Computed values

optB88-vdW predicts that tetragonal PtCu$_2$ (#141) has a mean density of states in a window of roughly ±0.4 eV centred on E$_F$ of 0.506 states/eV per atom.
r2SCAN+D3(BJ) gives tantalum incorporated on the molybdenum sublattice (Ta$_{\mathrm{Mo}}$) (next to 5 S and 1 Se) in triclinic Mo$_2$V$_2$S$_7$Se (#1) (1 in 4) a mean density of states in a window of roughly ±0.4 eV centred on E$_F$ of 0.392 states/eV per atom, a spin polarization around the Fermi energy of -23.43 %, a total spin magnetic moment of the cell of 3.578 μB and a maximum local spin moment of 0.923 μB.
HSE06 hybrid DFT gives neutral aluminum on the tantalum site (Al$_{\mathrm{Ta}}$) in tetragonal TaCu$_2$Al (#99) (32-atom cell) a mean density of states in a window of roughly ±0.4 eV centred on E$_F$ of 0.321 states/eV per atom.
HSE06 hybrid DFT gives ruthenium incorporated on the iridium sublattice (Ru$_{\mathrm{Ir}}$) in tetragonal Ca$_2$IrCuN (#123) (1 in 6) a mean density of states in a window of roughly ±0.4 eV centred on E$_F$ of 0.319 states/eV per atom.
HSE12s gives Ge substituting for Si in Hf3IrAl3Si2 (P31m) (1 in 6) a mean density of states in a window of roughly ±0.4 eV centred on E$_F$ of 0.470 states/eV per atom.
DFT (PBEsol) gives a neutral Bi vacancy in Ba5BiAs2 (I4/mcm) (32-atom cell) (remark: doubtful: it relaxed to a cell whose proportions differ from the given one's by over 8%) a mean density of states in a window of roughly ±0.4 eV centred on E$_F$ of 0.711 states/eV per atom.
r2SCAN+rVV10+SOC gives a neutral Au vacancy in HfPdAu2 (Pmmn) (32-atom cell) a mean density of states in a window of roughly ±0.4 eV centred on E$_F$ of 0.409 states/eV per atom.
HSE06 hybrid DFT predicts that lanthanum incorporated on the yttrium sublattice (La$_{\mathrm{Y}}$) in orthorhombic Y$_2$PdGa$_7$ (#21) (1 in 6) has a mean density of states in a window of roughly ±0.4 eV centred on E$_F$ of 0.256 states/eV per atom.
DFT (PBEsol) predicts that a neutral helium interstitial defect (He$_{\mathrm{i}}$) in tetragonal Ta$_3$Nb$_2$Au (#123) (24-atom cell) has a mean density of states in a window of roughly ±0.4 eV centred on E$_F$ of 0.836 states/eV per atom.
HSE12 predicts that substitutional platinum (Pt$_{\mathrm{Ti}}$) (14-fold site) in ω-Ti (1 in 36) has a mean density of states in a window of roughly ±0.4 eV centred on E$_F$ of 0.495 states/eV per atom.
GAM gives tetragonal Fe$_5$GaGe$_2$ (#139) a mean density of states in a window of roughly ±0.4 eV centred on E$_F$ of 0.939 states/eV per atom, a spin polarization around the Fermi energy of -56.57 % and a maximum local spin moment of 2.739 μB.
DFT (PBEsol) predicts that aluminum incorporated on the zinc sublattice (Al$_{\mathrm{Zn}}$) in orthorhombic Y$_5$AgZn$_2$ (#69) (1 in 8) has a mean density of states in a window of roughly ±0.4 eV centred on E$_F$ of 1.141 states/eV per atom.
HSE06 hybrid DFT predicts that rhombohedral Sc$_2$SbSe (#166) has a mean density of states in a window of roughly ±0.4 eV centred on E$_F$ of 0.376 states/eV per atom.
mTASK gives neutral rhodium on the niobium site (Rh$_{\mathrm{Nb}}$) in tetragonal NbRhPtPd (#119) (32-atom cell) a mean density of states in a window of roughly ±0.4 eV centred on E$_F$ of 0.663 states/eV per atom.
r2SCAN meta-GGA predicts that Br substituting for Se (3-fold site) in Sb3Se4 (R-3m) (1 in 16) has a mean density of states in a window of roughly ±0.4 eV centred on E$_F$ of 0.410 states/eV per atom.
SG4 predicts that platinum incorporated on the iridium sublattice (Pt$_{\mathrm{Ir}}$) (4-fold site) in orthorhombic BaIr$_2$Sn$_2$ (#67) (1 in 12) has a mean density of states in a window of roughly ±0.4 eV centred on E$_F$ of 0.613 states/eV per atom.